Simulation summary

Formula & Symmetry & Case & Method & Remark & Result \\
\hline
silicon & - & O$_{\mathrm{Si}}$, M$_{tot}$ = 0 μ_B at q = 0, M$_{tot}$ = 1 μ_B at q = -1 & HSE06 & it has rearranged away from the named sites; such energies were too low in their lab check & vertical emission energy for radiative electron capture at charge state 0 0.08 eV; vertical photoionisation energy for electron release from charge state -1 0.41 eV; E$_{em}$ for hole capture at q = -1 (vertical, if radiative) 0.73 eV; vertical photoionisation energy for hole release from charge state 0 1.06 eV \\
amorphous HfO2 with 6.7 OH per nm², then modified (added HCl: 3.3 per nm²) & - & recoil ejection of HfCl(OH2) from the surface, kick along the outward normal to the group fragment of 1 Hf, 1 Cl, 1 O and 2 H as a whole, which has 5 Hf-O bonds to the surface and whose Hf lies 2.37 Å below the highest atom, 1.19 nm² cell at 0 K, one trajectory after a recoil of 11.6 eV, the departing fragment being the kicked atoms with any ligands that hung on them, less any that have broken away & r2SCAN molecular dynamics & may be off, as the trajectory didn't conserve energy well; a learned potential made the glass & fragment magnetic moment from atomic-sphere integration, t = 17.8 fs 0.00 Bohr magnetons; fragment magnetic moment from atomic-sphere integration, t = 37.3 fs 0.00 Bohr magnetons; fragment magnetic moment from atomic-sphere integration, t = 61.3 fs 0.00 Bohr magnetons; fragment magnetic moment from atomic-sphere integration, t = 94.3 fs 0.00 Bohr magnetons; fragment magnetic moment from atomic-sphere integration, t = 140.8 fs 0.00 Bohr magnetons; fragment magnetic moment from atomic-sphere integration, t = 206.8 fs 0.00 Bohr magnetons \\
wurtzite GaN & P63mc & interstitial F next to interstitial H, net spin 0 μB at charge +2 and 1 μB at charge +1 & HSE06 & the same atoms are lower as another defect; it has rearranged away from the named sites & E(+/2+) - E$_{VBM}$ 1.50 eV; E$_{CBM}$ - E(+/2+) 1.72 eV \\
amorphous Si2N2O with 1.7 NH2, 3.4 OH and 3.4 NH per nm² & - & etch step (*N)(*O)2Si(NH2) + HCl(g) → (*O)2SiCl(NH2) + *NH (HCl breaking the Si-N back bond), at the Si that starts bonded to O at 1.63, O at 1.64, N at 1.71 and N at 1.72 Å, whose 1.72 Å bond breaks, 1.18 nm² cell & RPBE//r2SCAN+rVV10 & r2SCAN+rVV10 missed its lab check on barriers; a proton is already shared or passed in the adsorbed state; its edge-sharing tetrahedra may be unusually reactive; one patch of a glass that a learned potential made; one site of one small amorphous model; the surface is metastable, as it has a lower form & energy barrier from the adsorbed reactants to the transition state 1.57 eV \\
beta-Ga2O3 & C2/m & Tc on Ga's site, charge +3, spin 1/2, on the Ga site with 4 O at a mean 1.84 Å, about Cs symmetry, nucleus: Ga with 4 O at 1.81 to 1.97 Å, 3.16 Å from the atom with the most spin, mean of 2 alike & PBEsol on HSE06 geometries & the isotropic part lacks core polarization & isotropic hf interaction constant a of ⁶⁹Ga 54.8 MHz; ⁶⁹Ga anisotropic hyperfine parameter b (A∥ = a + 2b) 5.02 MHz \\
SrF2(111) & - & reaction Sr(C2H5)* + F* + C2H6(g) → Sr(C2H5)2* + HF(g) at a top Sr atom (originally bonded to 7 F), 1.29 nm² cell & ωB97M-V//r2SCAN+rVV10 & not checked against measurements & energy of reaction for ligand uptake 3.24 eV \\
(01$\bar{1}$2)-oriented InF$_3$ surface & - & ligand transfer F* + Al(C2H5)3 → C2H5* + AlF(C2H5)2, which hands C2H5 to a top In atom (originally bonded to 6 F), 1.17 nm^2 surface supercell & rev-vdW-DF2//r2SCAN+rVV10 & r2SCAN+rVV10 missed its lab check on barriers; a lower path may exist; a more strongly bound state lies off this path; the saddle may be that of another motion & overall barrier including desorption (largest rise from any state to a later one) 1.42 eV \\
α-cristobalite SiO$_2$(101) with a single-silanol density of 4.9 nm⁻² & - & band of the O-H stretch of weakly hydrogen-bonded OH bonded to Si (the 3rd highest in wavenumber of 3 such; one mode per cell) at the reacting site after the step Hf-O-H* + ZrCl4 → Hf-O-ZrCl3* + HCl (earlier: HfCl4 binds at O-H and loses Cl as HCl, then H2O replaces the grafted group's Cl with OH, releasing HCl (three times)), supercell cross-section 1.6 nm² & r2SCAN+rVV10 & the product may have lower forms & average bond length for the stretching mode 0.971 Å; Cartesian spring constant between the bonded atoms along the internuclear axis 45.1 eV/Å²; H···Cl hydrogen bond distance 2.37 Å \\